Simulation summary

When Zn_{Pt} in orthorhombic PtSi (Pnma, orthorhombic) (1 in every 16 substituted) is calculated with DFT-PBE, the lattice parameter a is 5.643 angstrom, the lattice parameter b is 3.640 angstrom, the lattice parameter c is 5.993 angstrom, the ⟨d⟩ from the doped site to its 10 NNs is 2.685 angstrom and the relative change in volume per atom is 0.137 %.
When Au_{Ni} in NiCr2O4 (I41/amd, tetragonal) (1 in every 4 substituted) is calculated with DFT-PBEsol, the lattice parameter a is 5.863 angstrom, the lattice parameter c is 8.338 angstrom, the ⟨d⟩ from the doped site to its 4 NNs is 2.136 angstrom and the relative change in volume per atom is 3.343 %.
When Nb_{Ta} in TaSnSe4 (P-3m1, trigonal) (1 in every 4 substituted) is calculated with PBE+D3(BJ), the lattice parameter a is 3.647 angstrom, the lattice parameter c is 12.12 angstrom, the ⟨d⟩ from the doped site to its 6 NNs is 2.644 angstrom and the relative change in volume per atom is -0.143 %.
We ran DFT (r2SCAN) on Sb_{Ge} (site 1 of 4) in SnGe4Si7 (P1, triclinic) (1 in every 8 substituted) and found that its lattice parameter a is 3.967 angstrom, its lattice parameter b is 6.932 angstrom, its lattice parameter c is 10.55 angstrom, its ⟨d⟩ from the doped site to its 4 NNs is 2.642 angstrom and its relative change in volume per atom is 1.740 %.
We ran DFT (r2SCAN) on HfTaNbC3 (P3m1) and found that its lattice parameter a is 3.202 angstrom and its lattice parameter c is 7.820 angstrom.
When Te_{Cl} in tetragonal LaOCl (P4/nmm, tetragonal) (1 in every 8 substituted) is calculated with DFT-PBE, the lattice parameter a is 4.118 angstrom, the lattice parameter c is 7.400 angstrom, the ⟨d⟩ from the doped site to its 18 NNs is 3.667 angstrom and the relative change in volume per atom is 5.339 %.
When Sb substituting for Nb in NbWTe4 (P-6m2) (1 in 4) is calculated with rev-vdW-DF2, the lattice parameter a is 3.580 angstrom, the lattice parameter c is 14.73 angstrom, the ⟨d⟩ from the doped site to its 6 NNs is 3.016 angstrom and the relative change in volume per atom is 4.707 %.
We ran PBE+D3(BJ) on ordered MoS1.75Se0.25 (Cm, monoclinic) and found that its lattice parameter a is 24.99 angstrom, its lattice parameter b is 3.165 angstrom, its lattice parameter c is 5.479 angstrom and its conventional unit cell angle β is 102.6 °.